crystal	symmetry	system	theory	remark	specific surface energy [J/m2]
(11-20)-oriented NbTi2SiC4 surface	P3m1	d_slab = 4.9 Å	HSE	doubtful: it includes the strain energy of another functional's geometry	1.99